crystal & space group & system & method & remark & result \\
\hline
N at the Σ9 (114)[1-10] symmetric tilt grain boundary in bcc W & - & one solute atom per 0.85 nm² & DFT (r2SCAN) & this method missed its lab check & ΔE_seg for the lowest-energy segregation site, bulk W interstitial reference (negative = attractive) -2.61 eV \\
Ge(111) surface with each topmost Ge atom bonded to one H atom & - & etch step (*Ge)2GeF2 + H2O(g) → (*Ge)GeF2(OH) + *GeH (H2O breaking the Ge-Ge back bond; once the site has reacted with 1 HF), 1.25 nm² cell & RPBE//r²SCAN+rVV10 & r2SCAN+rVV10 missed its lab check on barriers & Ea (from the adsorbed state) 1.56 eV; transition-state energy relative to the separated reactants 1.56 eV; reverse activation energy 0.95 eV \\
polar orthorhombic (Pca21) Hf0.5Zr0.5O2 with Sn on 6.25% of the cation sites & - & (111) film at -2% biaxial strain, one quasi-random Hf15Zr15Sn2O64 cell, uniform polarization reversal through the tetragonal structure & DFT (r2SCAN) & not checked against measurements & energy barrier to polarisation reversal, ΔEb 42.9 meV per formula unit; ΔE between final and initial polarization states, E_final − E_initial, with dopants kept on their original sites -1.8 meV per formula unit; Psp (half the switching charge along c) 54.6 μC/cm2 \\
second intermediate in the aqueous cleavage of the Si-O bond of Si(OH)F2-OH by H2PO4⁻ & - & 3 further explicit waters, etchant at 1 mol/L, associative path; at this point: adduct & ωB97M-V/SMD//B3LYP-D4 & - & Wiberg bond index of the Si–O bond to the leaving group 0.43; IAO charge on the central Si atom 1.98 e; IAO atomic charge on the departing O atom -0.72 e \\
bixbyite In2O3 & Ia-3 & Au on In's site, on the In site with 6 O neighbours at a mean 2.18 Å, net spin 0 μB at charge +2 and 1 μB at charge +1 & DD-r²SCAN & one charge is never the lowest (negative U) & mass-weighted lattice relaxation ΔQ between the +2 and +1 charge states 2.30 amu^½ Å; maximum ionic displacement between the +2 and +1 charge states 0.27 Å \\
gallium nitride (GaN) & - & B-vacancy pair (B_Ga–Vac_N), net spin 0 μB at charge +3 and 1 μB at charge +2 & HISS & one charge is never the lowest (negative U); such values missed their lab check & lattice relaxation energy in charge state +3, starting from the relaxed structure of charge state +2 1.07 eV; Huang–Rhys S of the final charge state +3 after a vertical transition at the geometry of charge state +2 45; effective phonon energy ħΩ in charge state +3, along the +3/+2 configuration coordinate 21 meV; lattice relaxation energy in charge state +2, starting from the relaxed structure of charge state +3 1.10 eV; Huang–Rhys S of the final charge state +2 after a vertical transition at the geometry of charge state +3 43; effective phonon energy ħΩ in charge state +2, along the +3/+2 configuration coordinate 23 meV \\
amorphous multicomponent oxide with In, Ga and Zn cations in a mole ratio of 1:4:1 & - & O atom (neighbours Ga at 1.80 Å (which has 4 O), Ga at 1.83 Å (5 O); 2.92 Å from the defect) at an O vacancy holding one H (charge -1; as H on metal; the missing O was bonded to 3 Ga; nearest metals Ga at 1.7 Å, Ga at 1.7 Å, Ga at 1.7 Å, Ga at 3.5 Å and Ga at 3.7 Å) & HSE06 on r²SCAN geometries & such values missed their lab check; a learned potential made the glass; metals trap two of the electrons, and in HSE06 such forms are almost never as stable as charge +1 & electric quadrupole coupling constant C_Q of the O-17 nucleus -7.76 MHz; asymmetry parameter η of the electric field gradient tensor 0.18 \\
clean (111) surface of platinum & - & N atom (in C5H16NSi2; bonded to H and 2 Si, and to Pt of the surface) of reacted SiMe3(NHSiMe3) (split into C5H16NSi2 (on Pt) and CH3 (on Pt)), coverage 0.94 per nm² & PBEsol ΔSCF on r²SCAN+rVV10 geometries & its lab check passed, but had no case like this; other products may be lower & N 1s binding energy (referenced to the Fermi level, calibrated to one measured line) 397.96 eV \\
Si4O5N2 with an amorphous structure & - & reaction Si-N + H2 → Si-H + H-N of one molecule with one Si-N bond, at one 1.73 Å bond picked as typical, with the attacked Si bonded to 2 O and 2 N, and the leaving N to 3 Si at angles of 131° and 131° to the bond & r²SCAN+rVV10 & a learned potential made the glass; rough, as the saddle's unstable mode wasn't resolved; the attacked bond doesn't fully break; a higher saddle may lie on the way & ZPE of the transition state minus that of the free gas and the empty glass 0.15 eV \\
MgSiO3 with an amorphous structure & - & reaction Mg-O + NH3 → Mg-NH2 + H-O of one molecule with one Mg-O bond, at the bond with the lowest transition state found & rev-vdW-DF2 on r²SCAN+rVV10 geometries & barely checked against measurements; a learned potential made the glass; probably about 0.2 eV too low, to judge by coupled cluster on molecules; the search is unsure in glasses with a metal; the attacked bond doesn't fully break; includes the molecule's move from another atom, where it may react more easily & energy barrier relative to the most stable pre-reaction complex at the bond 1.16 eV \\
titanium nitride (TiN) & #225 & (100) cleavage through a layer of substitutional Sc on Ti sites, 2.79 Sc per nm² or 1 per 4 primitive cells of the plane, neutral cell, cut between atomic planes 2.12 Å apart, with Ti and N outermost on both sides & RPBE on rescaled r²SCAN geometries & not checked against measurements & change in relaxed work of separation per Sc atom (bulk-to-surface segregation energy, negative if embrittling) -0.31 eV; relative change in relaxed work of separation with respect to the pure crystal -6.7 %; relaxed work of separation W_sep (both surfaces combined) 1.908 J/m² \\
titanium disilicide (TiSi2) & #63 & Sn diffusing by the vacancy mechanism, on Si's site, paired with a vacancy of Si, axes a < c < b & optB86b-vdW on r²SCAN geometries & the same calculation in r2SCAN missed its lab check & activation energy for diffusion with a frozen-in vacancy concentration 0.40 eV \\
amorphous multicomponent oxide with In, Ga and Zn cations in a mole ratio of 3:1:2 & - & O atom (bonded to 2 In and 2 Ga; 3.86 Å from the defect) at an O vacancy (charge +2; the missing O was bonded to 4 In; nearest metals In at 2.3 Å, In at 2.4 Å, In at 2.5 Å, In at 2.6 Å and Ga at 3.5 Å) & DFT (r2SCAN) & not checked against measurements; a learned potential made the glass; without the cell's charged background, about 0.2 eV higher per unit of positive charge; with the core hole its sign may differ & initial-state ΔBE(O 1s) vs. the O mean in the defect-free film 0.59 eV; ΔEB(O 1s, initial state) with respect to the same site in the defect-free cell 0.10 eV \\
monolayer HfSe2 on a polar monolayer of α-In2Se3-type Al2Se3 & - & 1×1 on 1×1 cells, the polar layer strained to fit, the polar layer's dipole towards HfSe2, which lies on its fourfold side & optB86b-vdW & not checked against measurements; rough, as the gap is nearly or fully closed & electrostatic potential difference (top vacuum minus bottom vacuum) 1.361 V \\
amorphous multicomponent oxide with In, Ga and Zn cations in a mole ratio of 4:1:1 & - & O atom (bonded to 3 In and 1 Zn at 1.98 to 2.37 Å), defect-free, quenched sample 5 & r²SCAN with semicore states & such values missed their lab check; a learned potential made the glass & electric quadrupole coupling constant C_Q of the O-17 nucleus 1.41 MHz \\
wurtzite ZnO & P63mc & Ni on Zn's site, charge 0, spin 1, about Cs symmetry, nucleus: O with 1 Ni at 1.97 Å and 3 Zn at 1.97 to 1.98 Å, 1.97 Å from the atom with the most spin, mean of 2 alike & hybrid DFT (HSE06) & - & oxygen-17 hyperfine interaction tensor eigenvalue closest to zero -10.7 MHz; ¹⁷O A-tensor eigenvalue of intermediate magnitude -12.3 MHz; oxygen-17 hyperfine interaction tensor eigenvalue farthest from zero -25.4 MHz; core-polarization contribution to the ¹⁷O isotropic hyperfine coupling constant 3.45 MHz \\
SiH3Cl* → SiH2Cl* + H* on Br-precovered, Si-terminated tetragonal MoSi2(112) (6.5 Br/nm²) & - & 1.24 nm² cell & rev-vdW-DF2 & this method missed its lab check on clean surfaces' barriers; the layer has a lower arrangement that the search missed; the barrier may be too high, as the path starts above the reactants' lowest state; the surface itself rearranges; the layer rearranges into a higher form than its reference, and a lower one may exist; it binds differently on the clean surface & change in apparent activation energy relative to the clean surface, both measured from the gas phase 0.64 eV \\
bare Nb(110) & - & ordered monolayer of the phosphonic acid C18H39O3P (R-PO(OH)2 → RPO3H* + ½ H2, R = octadecyl), 3.72 molecules per nm², 2 per cell & optB88-vdW on rev-vdW-DF2 geometries & not checked against measurements & ΔE_rxn per molecule (vs uncoated surface + gas, negative if favourable) -5.34 eV \\
monoclinic ZrO2 & P21/c & C on O's site next to N on O's site, charge 0, spin 1/2, on the O site with 4 Zr at a mean 2.21 Å and the O site with 3 Zr at a mean 2.09 Å, about C1 symmetry, nucleus: C with 1 N at 1.41 Å and 4 Zr at 2.13 to 2.46 Å, part of the defect, 1.41 Å from the atom with the most spin & r²SCAN on HSE06 geometries & this charge is never the stable one; in a test radical the isotropic part was over 25% off the all-electron value & carbon-13 contact hyperfine coupling 27.0 MHz; dipolar ¹³C hyperfine coupling constant T (A∥ = a_iso + 2T) 31.4 MHz \\
rutile tin dioxide & - & Sc substituting for Sn (Sc_Sn), charge +1, spin 1, about C2v symmetry, nucleus: O with 2 Sn at 2.18 Å and 1 Sc at 2.27 Å, with the most spin, mean of 2 alike & r²SCAN on HSE06 geometries & in a test radical the isotropic part was over 25% off the all-electron value & a_iso(¹⁷O) -44.7 MHz; ¹⁷O dipolar hyperfine coupling T (A∥ = a_iso + 2T) -55.7 MHz \\
rhodium silicide (RhSi) & #62 & Au substituting for Si (Au_Si) & DFT (r2SCAN) & not checked against measurements & solution energy of Au relative to bulk Au and bulk Si 3.36 eV \\
amorphous In-Zn-O with In:Zn = 1:1 & - & O vacancy holding one H (charge 0; as H on metal; the missing O was bonded to 3 In; nearest metals In at 2.0 Å, In at 2.3 Å, Zn at 2.8 Å, In at 2.8 Å and Zn at 3.2 Å) & HSE06 on r²SCAN geometries & not checked against measurements; a learned potential made the glass; it may ionize in a larger cell; this form is never the stable one in HSE06 & standard deviation of the complete electron paramagnetic resonance line shape from hyperfine coupling to indium, gallium and hydrogen nuclei 330.5 mT; standard deviation of the complete electron paramagnetic resonance line shape from hyperfine coupling to all indium, gallium and hydrogen nuclei but the single largest contributor 12.4 mT; spin participation ratio (as a fraction of a cell of about 160 atoms) 0.044 \\
wurtzite AlN & P63mc & B on Al's site next to interstitial H, charge 0, spin 1/2, about Cs symmetry, nucleus: Al with 4 N at 1.87 to 1.90 Å, 4.78 Å from the atom with the most spin, mean of 2 alike & r²SCAN on HSE06 geometries & this charge is never the stable one & ²⁷Al nuclear quadrupole coupling constant (NQCC) 2.08 MHz; integrated spin magnetization in the atom's Voronoi volume 0.004 electrons \\
amorphous In-Ga-O with In:Ga = 3:1 & - & O atom (of those within 4 Å) whose 1s level changes most at an O vacancy (charge +2) & r²SCAN ΔSCF & not checked against measurements; a learned potential made the glass; some sites aren't minima in HSE06; some sites include a lasting rearrangement of the glass & 1-sigma scatter of the oxygen 1s core-electron binding energy shift (ΔCEBE) across 35 sites 0.41 eV \\
fluorinated monoclinic HfO2(001), with 7.6 bridging F per nm², then modified (added HF: 0.9 per nm²) & - & recoil ejection of OH from the surface, kick along the outward normal to the group OH as a whole, which has 2 O-Hf bonds to the surface and whose O lies 0.96 Å below the highest atom, 1.06 nm² cell at 0 K, one trajectory after a recoil of 7.634 eV & r²SCAN molecular dynamics & - & OH center-of-mass kinetic energy along the surface normal at 5.96 fs 6.20 eV; OH center-of-mass kinetic energy along the surface normal at 12.97 fs 3.81 eV; OH center-of-mass kinetic energy along the surface normal at 21.56 fs 2.13 eV; OH center-of-mass kinetic energy along the surface normal at 33.56 fs 1.25 eV; OH center-of-mass kinetic energy along the surface normal at 46.82 fs 0.91 eV; OH center-of-mass kinetic energy along the surface normal at 63.74 fs 0.66 eV \\
clean (111) surface of copper & - & surface Cu atom (bonded to 9 Cu, and to Al of the adsorbate; level with the adsorbate-free surface's top heavy atom) beside intact adsorbed AlH3(NEtMe2), coverage 1.14 per nm² & r²SCAN ΔSCF on r²SCAN+rVV10 geometries & its lab check passed, but had no case like this; at best metastable, as a reacted form is lower & Cu 2p3/2 binding energy (referenced to the Fermi level, calibrated to one measured line) 932.71 eV; ΔBE(Cu 2p3/2) vs. the substrate peak -0.10 eV; initial-state term of ΔEB(Cu 2p3/2) relative to the substrate line -0.21 eV; final-state contribution to the Cu 2p3/2 core-level shift relative to the substrate peak 0.11 eV \\
antipolar orthorhombic (Pbca) Hf0.5Zr0.5O2 with Si on 6.25% of cation sites and uncompensated O vacancies on 1.56% of O sites & - & stress-free, one quasi-random Hf15Zr15Si2O63 cell & r²SCAN+rVV10 & - & V/N_cation 32.79 Å^3 \\
the reaction CH3CH2OH* → CH2CH2OH* + H* on Mo(110) precovered with 1.7 PhEt per nm² & - & 1.75 nm² cell, PhEt: ethylbenzene & harmonic transition-state theory on optB88-vdW//rev-vdW-DF2 & the same calculation in rev-vdW-DF2 missed its lab check on clean surfaces' barriers; the search may have missed a lower arrangement of the layer; any barrier to entering the layer is left out & log10 of the reactive sticking coefficient at 300 °C, neglecting site blocking by the layer -3.4 \\
4H-silicon carbide & - & Be substituting for C (Be_C), 4H polytype, charge +3, spin 1/2, on the quasi-cubic site of C, about C1 symmetry, nucleus: Si with 3 C at 1.84 to 1.93 Å and 1 Be at 2.37 Å, 3.15 Å from the atom with the most spin & PBEsol on HSE06 geometries & the isotropic part lacks core polarization & ²⁹Si Fermi contact term -56.7 MHz; silicon-29 dipolar hyperfine coupling constant (A∥ − A_iso)/2 -7.67 MHz \\
reaction N2H4* → 2 NH2* on Ru(0001) precovered with 1.9 (MeCp) per nm² & - & 1.59 nm² cell & rev-vdW-DF2 & - & stretched N–N distance of the dissociating bond in the transition state 1.80 Å; imaginary frequency of the transition state (magnitude, rigid slab) 459 1/cm; total net Bader charge of the adsorbed species in the TS geometry -0.11 e; ΔZPE‡ (forward) -0.09 eV \\
single Zn adatom on Cl-terminated Si(111) (one Cl per surface Si atom) & - & - & r²SCAN+rVV10 & this method missed its lab check on barriers; a barrier under about 0.01 eV isn't resolved & Ea for hopping along the fast-diffusion direction 0.009 eV \\
(111) face of bare aluminum & - & ordered monolayer of the carboxylic acid C12H24O2 (R-COOH → RCOO* + ½ H2, R = undecyl) & rev-vdW-DF2 & not checked against measurements; a thicker slab binds a little more weakly; a small difference, which magnifies errors & incremental reaction energy per added molecule (3.63 → 4.15 nm⁻², negative if exothermic) -2.7 eV; incremental reaction energy per added molecule (4.15 → 4.84 nm⁻², negative if exothermic) -2.5 eV \\